Calculated properties

the reaction CH3CH2OH* → CH2CH2OH* + H* on Mo(110) precovered with 1.7 PhEt per nm², 1.75 nm² cell, PhEt: ethylbenzene; RPBE//rev-vdW-DF2 (remark: the search may have missed a lower arrangement of the layer; the reactant is unbound in this method, so this means little); energy barrier for the surface reaction from the adsorbed initial state: 1.02 eV
reaction Ru(cymene)(chd)* → Ru(cyclo[C(CH(CH3)2)CHCHC(CH2)CHCH])(chd)* + H* on Ru(0001) precovered with 5.0 O per nm², 1.59 nm² cell, chd: 1,3-cyclohexadiene, cymene: p-cymene; RPBE//rev-vdW-DF2 (remark: the reactant is unbound in this method, so this means little); energy barrier for the surface reaction from the adsorbed initial state: 1.34 eV
splitting of chemisorbed AlH(CH2CHCH2) into adsorbed Al(CH2CHCH2) and a hydrogen adatom on Al-terminated NiAl(100); r2SCAN+rVV10//rev-vdW-DF2 (remark: the same calculation in rev-vdW-DF2 missed its lab check); energy barrier for the surface reaction from the adsorbed initial state: 0.47 eV
dissociation of adsorbed Al(CH2CHCH2)Cl2 into adsorbed AlCl2 and CH2CHCH2 on the Al-terminated Ni2Al3(10-11) surface; rev-vdW-DF2 (remark: this method missed its lab check); energy barrier for the surface reaction from the adsorbed initial state: 0.45 eV; transition-state energy referenced to the vapor-phase reactant: -2.34 eV
F-transfer step from adsorbed AlF3 to the Rh(100) surface, AlF3* → AlF2* + F*; RPBE//rev-vdW-DF2; energy barrier for the surface reaction from the adsorbed initial state: 0.95 eV; transition-state energy referenced to the vapor-phase reactant: 0.27 eV
reaction AlI3* → AlI2* + I* on Al-terminated γ-TiAl(110) precovered with 4.4 N(CH3)2 per nm², supercell area of 1.37 nm²; optB88-vdW//rev-vdW-DF2 (remark: the same calculation in rev-vdW-DF2 missed its lab check on clean surfaces' barriers; the surface itself rearranges; the layer rearranges into a higher form than its reference, and a lower one may exist; the saddle has no imaginary mode on a rigid slab); energy barrier for the surface reaction from the adsorbed initial state: 1.19 eV
dissociation of adsorbed CH3OH into adsorbed CH2OH and H on Cl-precovered Ir(111) (7.8 Cl atoms per nm²), supercell area of 1.03 nm²; r2SCAN+rVV10//rev-vdW-DF2 (remark: the same calculation in rev-vdW-DF2 missed its lab check on clean surfaces' barriers; the layer rearranges into a higher form than its reference, and a lower one may exist; the barrier may be too high, as the path starts above the reactants' lowest state; the search may have missed a lower arrangement of the layer); energy barrier for the surface reaction from the adsorbed initial state: 1.16 eV; reverse barrier height, Eb,rev, from products at infinite separation on the surface: 0.58 eV
the reaction Ni(CH2CHCH2)2* → Ni(CH2CHCH2)(CH2CHCH)* + H* on Ni/Si-terminated NiSi(111) precovered with 5.2 Cl per nm², 1.16 nm² cell; r2SCAN+rVV10//rev-vdW-DF2 (remark: the same calculation in rev-vdW-DF2 missed its lab check on clean surfaces' barriers; the layer rearranges into a higher form than its reference, and a lower one may exist; the barrier may be too high, as the path starts above the reactants' lowest state; the search may have missed a lower arrangement of the layer); energy barrier for the surface reaction from the adsorbed initial state: 1.26 eV
surface reaction SiH3N(CH3)2(ad) → SiH2N(CH3)2(ad) + H(ad) on the Si termination of C54-TiSi2(111) in the presence of 10.3 preadsorbed Cl atoms per nm², supercell area of 1.36 nm²; RPBE//rev-vdW-DF2 (remark: the surface itself rearranges; the layer rearranges into a lower form than its reference; it may split as it lands; the layer has a lower arrangement that the search missed; counts from the reactant's rearranged layer; the top may be too high, as its layer is in a higher form than the reactant's; may include a further rebuilding of the surface; the reactant is unbound in this method, so this means little); energy barrier for the surface reaction from the adsorbed initial state: 2.18 eV
cyclo[CH(CH2CH3)CH2CH2CH2CH2]* → cyclo[C(CH2CH3)CH2CH2CH2CH2]* + H* on Al/Ru-terminated RuAl(110); optB88-vdW//rev-vdW-DF2 (remark: the same calculation in rev-vdW-DF2 missed its lab check); energy barrier for the surface reaction from the adsorbed initial state: 1.07 eV; transition-state energy referenced to the vapor-phase reactant: -0.02 eV
hydrogen loss from adsorbed CH3CHCH3 (CH3CHCH3* → CH3CCH3* + H*) on the Mo/Si-terminated (110) slab of tetragonal MoSi2; RPBE//rev-vdW-DF2; energy barrier for the surface reaction from the adsorbed initial state: 0.77 eV
reaction Ti(N(CH3)2)4* → Ti(CH3NCH2)(N(CH3)2)3* + H* on Si/Ti-terminated Ti5Si3(0001); RPBE//rev-vdW-DF2 (remark: the program warned about an electronic state); energy barrier for the surface reaction from the adsorbed initial state: 0.99 eV; transition-state energy referenced to the vapor-phase reactant: 0.47 eV
Si3H8(ads) → SiH3SiH2(ads) + SiH3(ads) on TaSi2(10-12) (Si termination, Br precoverage 7.9 nm⁻²), supercell area of 1.53 nm²; rev-vdW-DF2 (remark: this method missed its lab check on clean surfaces' barriers; the surface itself rearranges; an adsorbed state may be short-lived; it may split as it lands; the layer has a lower arrangement that the search missed; the layer rearranges into a higher form than its reference, and a lower one may exist; may include a further rebuilding of the surface; only an estimate, as no saddle converged); energy barrier for the surface reaction from the adsorbed initial state: 2.59 eV
reaction Al(iPr-amd)I2* → AlI2* + iPr-amd* on Al/Cu-terminated η2-CuAl(001) (axes b < c < a), iPr-amd: N,N'-diisopropylacetamidinate; r2SCAN+rVV10//rev-vdW-DF2 (remark: the same calculation in rev-vdW-DF2 missed its lab check); energy barrier for the surface reaction from the adsorbed initial state: 0.46 eV; transition-state energy referenced to the vapor-phase reactant: -1.61 eV
elementary step SiH3Cl* → SiH3* + Cl* on δ-phase Ni2Si(100) in the b < a < c axis setting (Ni termination) with Si pre-adsorbed at 13.4 per nm², supercell area of 1.05 nm²; optB88-vdW//rev-vdW-DF2 (remark: the same calculation in rev-vdW-DF2 missed its lab check on clean surfaces' barriers); energy barrier for the surface reaction from the adsorbed initial state: 0.62 eV; transition-state energy referenced to the vapor-phase reactant: 0.17 eV
the reaction Pt(CH3)2(CO)2* → Pt(CH3)(CO)2* + CH3* on Si-terminated PtSi(011) (axes b < a < c) precovered with 5.7 I per nm², 1.58 nm² cell; optB88-vdW//rev-vdW-DF2 (remark: the same calculation in rev-vdW-DF2 missed its lab check on clean surfaces' barriers; the surface itself rearranges; the layer rearranges into a higher form than its reference, and a lower one may exist); energy barrier for the surface reaction from the adsorbed initial state: 1.80 eV; transition-state energy referenced to the vapor-phase reactant: 1.21 eV
dissociation of adsorbed CH3NH2 into adsorbed CH3 and NH2 on the Al-terminated (110) surface of D0₂₃ ZrAl3; optB88-vdW//rev-vdW-DF2 (remark: the same calculation in rev-vdW-DF2 missed its lab check); energy barrier for the surface reaction from the adsorbed initial state: 1.67 eV; transition-state energy referenced to the vapor-phase reactant: 0.52 eV
reaction (Cp)* → cyclo[CCHCHCHCH]* + H* on Mo/N-terminated β-Mo2N(001); optB88-vdW//rev-vdW-DF2 (remark: the same calculation in rev-vdW-DF2 missed its lab check); energy barrier for the surface reaction from the adsorbed initial state: 0.63 eV
breakdown of Hf(NH2)F3 already adsorbed on Hf/N-terminated HfN(100) into HfF3* and NH2*; r2SCAN+rVV10//rev-vdW-DF2 (remark: the same calculation in rev-vdW-DF2 missed its lab check); energy barrier for the surface reaction from the adsorbed initial state: 1.19 eV
elementary step Si3H8* → SiH3SiH2SiH2* + H* on CoSi2(111) (Si termination) with N,N'-diisopropylacetamidinate pre-adsorbed at 1.3 per nm², 1.49 nm² cell, iPr-amd: N,N'-diisopropylacetamidinate; optB88-vdW//rev-vdW-DF2 (remark: the same calculation in rev-vdW-DF2 missed its lab check on clean surfaces' barriers); energy barrier for the surface reaction from the adsorbed initial state: 0.69 eV; reverse barrier height, Eb,rev, from products at infinite separation on the surface: 1.43 eV; transition-state energy referenced to the vapor-phase reactant: 0.13 eV
Co(PF3)3* → Co(PF3)2* + PF3* on Co(0001); RPBE//rev-vdW-DF2 (remark: a bond is so stretched that an adsorbate may be little more than its pieces; a ligand is bound by another atom than usual); energy barrier for the surface reaction from the adsorbed initial state: 0.47 eV
Ti(CH3)Cl3(ads) → Ti(CH3)Cl2(ads) + Cl(ads) on Al-terminated Al3Ti(110), CH3-precovered at 7.1 nm⁻², supercell area of 1.4 nm²; r2SCAN+rVV10//rev-vdW-DF2 (remark: the same calculation in rev-vdW-DF2 missed its lab check on clean surfaces' barriers; an adsorbed state may be short-lived; the layer has a lower arrangement that the search missed; the surface itself rearranges; the layer rearranges into a higher form than its reference, and a lower one may exist; the search may have missed a lower arrangement of the layer; the layer is metastable; a lower path may have been missed; only an estimate, as no saddle converged); energy barrier for the surface reaction from the adsorbed initial state: 1.66 eV
elementary step Hf(CH3)2* → Hf(CH2)(CH3)* + H* on the Si-terminated (210) surface of HfSi (cell with b < c < a); r2SCAN+rVV10//rev-vdW-DF2 (remark: the same calculation in rev-vdW-DF2 missed its lab check); energy barrier for the surface reaction from the adsorbed initial state: 1.08 eV
reaction Ti(NH3)Cp2* → Ti(NH2)Cp2* + H* on N/Ti-terminated TiN(100); optB88-vdW//rev-vdW-DF2 (remark: the same calculation in rev-vdW-DF2 missed its lab check; the barrier may be far too high, as the path may not begin at the reactant's lowest pose); energy barrier for the surface reaction from the adsorbed initial state: 0.83 eV